Formula, Symmetry, measured, Method, Remark, Result
Ir2 P2 Pm1, "P3₁21, trigonal", -, r2SCAN, -, volume 18.2 Å³ per atom
Li5 Nb1 Ni2 O8, "P2/c, monoclinic", -, r2SCAN, -, magnetic moment 0.00 μB per atom
Sc2RhSn6, Cmmm, -, r2SCAN, -, volume 22.9 Å³ per atom
Ba1 Cl3 Fr1, "I4/mcm, tetragonal", -, r2SCAN+rVV10, -, magnetic moment 0.00 μB per atom
B2 Pt1 Ta4, "Cmmm, orthorhombic", -, PBE, -, formation energy -0.54 eV per atom
TlAlF4, P4/mmm, density = 6.09 g/cm³ (tetragonal), r2SCAN, -, density 6.08 g/cm³; energy above competing phases 7 meV/atom; cohesive energy 4.79 eV/atom
Ba2IrCuGe2, P21, -, PBE, -, formation energy -0.52 eV per atom
K2 Nb2 O9 W1, "P2₁/m, monoclinic", -, r2SCAN, -, magnetic moment 0.00 μB per atom
Cr5 O10 Rb3, "Cm, monoclinic", -, r2SCAN+rVV10, the magnetic order is undecided, magnetic moment 0.72 μB per atom
CsRbSe2, Imm2, -, HSE06, -, calculated band gap 2.25 eV
As6 K4 Mn7, "C2, monoclinic", -, r2SCAN, -, largest atomic moment 4.14 μB; magnetisation 0.15 T; lead of parallel spins over the best other order -372 meV per magnetic atom
Ag3 Cu3 Mn2 O10, "P1̄, triclinic", -, r2SCAN+U, -, formation energy -0.97 eV per atom
Fe1 Ni4 Th1, "F4̄3m, cubic", -, r2SCAN, -, largest atomic moment 3.25 μB; magnetisation 0.58 T; size of the spin polarisation at Fermi level 49 %; lead of parallel spins over the best other order 44 meV per magnetic atom
Cu1 Li1 Mn1 S2, "P2/m, monoclinic", -, r2SCAN, -, formation energy -0.96 eV per atom
Cr1 O6 Ru1 Sr2, "I4/m, tetragonal", -, r2SCAN, -, calculated band gap 0.65 eV
Ag1 Bi1 Cs2 F6, "Fm3̄m, cubic", -, HSE06, -, calculated band gap 4.39 eV